Calculations on a Ga atom (bonded to 4 O; 3.38 Å from the defect) at interstitial H (charge -1; as a hydroxyl; nearest metals Ga at 2.4 Å, Zn at 2.5 Å, Zn at 2.9 Å, Zn at 2.9 Å and Ga at 3.1 Å) in amorphous InGaZnO4 (cooled at 3 K/ps) with r2SCAN meta-GGA (remark: not checked against measurements; a learned potential made the glass; metals trap two of the electrons, and in HSE06 such forms are almost never as stable as charge +1; without the cell's charged background, about 0.2 eV higher per unit of positive charge; with the core hole its sign may differ) yield an initial-state Ga 1s binding-energy shift (relative to its element's mean in the defect-free film) of -0.38 eV and an initial-state Ga 1s binding-energy shift (relative to the same atom without the defect) of -0.05 eV.